Simulation summary

- hydroxylated α-Al2O3(0001), with 15.3 bridging OH per nm², surface O atom (bonded to H and 2 Al, and to Hf of the adsorbate; donating 2 H bonds to O; level with the adsorbate-free surface's top heavy atom) beside the adsorbed product of the step O-H* + HfBr4 → O-HfBr3* + HBr, coverage 0.73 per nm²: HSE06 ΔSCF on r2SCAN+rVV10 geometries (remark: its lab check passed, but had no case like this; the product may have lower forms) core-level O 1s binding energy (from the vacuum level of the adsorbate-free surface, calibrated to one measured line) 536.25 eV, core-level O 1s binding-energy shift (relative to the substrate's own line) 2.10 eV
- β-Si3N4 in P63/m, C on Si's site next to O on N's site, charge -2, spin 1/2, on the N site with 3 Si at a mean 1.74 Å, about C1 symmetry, nucleus: N with 1 C at 1.46 Å and 2 Si at 1.74 Å, 1.46 Å from the atom with the most spin: PBEsol on HSE06 geometries isotropic ¹⁴N hyperfine coupling a -3.73 MHz, axial ¹⁴N hyperfine coupling b (A∥ = a + 2b) 3.91 MHz, quadrupole coupling eQVzz/h of ¹⁴N -2.79 MHz, net spin on the atom (in its Voronoi cell) 0.086 electrons
- the gas-phase reaction SnH3(NiPr2) → SnH3(NHiPr) + propene: PBE0-D3(BJ) (remark: not checked against measurements) reaction enthalpy at 298 K 70.9 kJ/mol, reaction entropy at 298 K and 1 bar 192 J/(mol K)
- a-HfO2 with an OH site density of 6.7 sites/nm², reaction [C2H5S]* + Hf(NMe2)4 → NMe2* + [C2H5S]Hf(NMe2)3 (Hf(NMe2)4 = tetrakis(dimethylamido)hafnium) at a full inhibitor layer of ethanethiol (bound by EtSH + OH* → C2H5S* + H2O; 3.3 per nm²), less one molecule per cell,, in-plane cell area 1.19 nm², pressure of the gas 10 Pa: transition-state theory on r2SCAN+rVV10 (remark: not checked against measurements; an unconfirmed saddle; in the adsorbed product the ligand only bridges to the surface; one patch of a glass that a learned potential made; the separated products may be too high; with estimated vibrations) log10 of the net rate per site in s⁻¹, ignoring competing reactions (150 °C) -3.4, log10 of the net rate per site in s⁻¹, ignoring competing reactions (250 °C) -4.2, log10 of the net rate per site in s⁻¹, ignoring competing reactions (350 °C) -4.8
- amorphous SiO2 with 4.1 OH per nm², reaction [C5H12O2Si]H* + RuO4 → [C5H12O2Si]ORuO2(OH)* at a full inhibitor layer of trimethoxy(propyl)silane (bound by Si(nPr)(OMe)3 + H* → SiC5H13O2* + CH4O; 2.8 per nm²), 1.45 nm² cell, gas at 10 Pa: transition-state theory on rev-vdW-DF2//r2SCAN+rVV10 (remark: not checked against measurements; an unconfirmed saddle; one patch of a glass that a learned potential made; the product can fall back, so it assumes a further step that takes 1 s; the slab has a lower form; with estimated vibrations) log10 of the net rate per site in s⁻¹, ignoring competing reactions (150 °C) -4.8, log10 of the net rate per site in s⁻¹, ignoring competing reactions (250 °C) -4.8, log10 of the net rate per site in s⁻¹, ignoring competing reactions (350 °C) -5.9
- Ge(100)-p(2×2) (clean, buckled dimers), surface Ge atom (bonded to 3 Ge, and to N of the adsorbate; 0.5 Å below the adsorbate-free surface's top heavy atom; one of 2 alike) beside the adsorbed product of the step Hf(NMe2)4 → Hf(NMe2)3* + NMe2*, 0.78 nm⁻² coverage: HSE06 ΔSCF on r2SCAN+rVV10 geometries (remark: its lab check passed, but had no case like this; a 3p hole stands in for the 3d one; the product may have lower forms) core-level Ge 3d5/2 binding energy (from the vacuum level of the adsorbate-free surface, calibrated to one measured line) 33.93 eV, core-level Ge 3d5/2 binding-energy shift (relative to the substrate's own line) 0.10 eV
- CH3CH2CH2N(CH3)CH3* → CH3CHCH2N(CH3)CH3* + H* on Ni/Si-terminated NiSi(111): harmonic transition-state theory on rev-vdW-DF2 (remark: this method missed its lab check on barriers) log10 of the forward rate constant in s⁻¹ (200 °C) 0.4, log10 of the forward rate constant in s⁻¹ (300 °C) 2.5, log10 of the forward rate constant in s⁻¹ (400 °C) 3.9, log10 of the backward rate constant in s⁻¹ (300 °C, per site at unit coverages) -2.3, log10 of the reaction probability per collision from the gas (300 °C) -3.8
- dissociation of adsorbed MoN into adsorbed Mo and N on Mo(110): r2SCAN+rVV10//rev-vdW-DF2 (remark: this method puts whole depositions too far uphill) reaction energy (each species adsorbed separately) 0.01 eV
- amorphous InGaZnO4, Ga atom (bonded to 4 O; 3.11 Å from the defect) at interstitial H (charge +1; as a hydroxyl; nearest metals In at 2.6 Å, Ga at 2.7 Å, Zn at 2.7 Å, Zn at 2.8 Å and Ga at 3.0 Å): r2SCAN (remark: such values missed their lab check; a learned potential made the glass) quadrupole coupling C_Q of ⁷¹Ga -12.2 MHz, field-gradient asymmetry η 0.81
- gas-phase ion-pair formation e⁻ + AlH2(NEt2) → AlH(NEt2)⁺ + H⁻ + e⁻: B2GP-PLYP-D3(BJ)//ωB97X-D3(BJ) (remark: not checked against measurements) thermochemical threshold energy at 0 K 9.13 eV
- wz-Al0.67Sc0.33N with Hf and compensating vacancies on 6.25% and 2.08% of the cation lattice sites, respectively, zero pressure, one Al28Sc16Hf3N48 SQS: r2SCAN+rVV10 static permittivity perpendicular to c (at fixed strain) 9.77, static permittivity along c (at fixed strain) 14.26
- Si(100)-(2×1), with one H on each dimer atom, C atom (in C3H6O2; bonded to 3 H and C) of reacted EtCOOH (inserted into a surface Si-Si bond), coverage 0.85 per nm²: r2SCAN+rVV10 (remark: other products may be lower) bond length C-H 1.09 Å, bond length C-C 1.53 Å, height above the adsorbate-free surface's top heavy atom 4.0 Å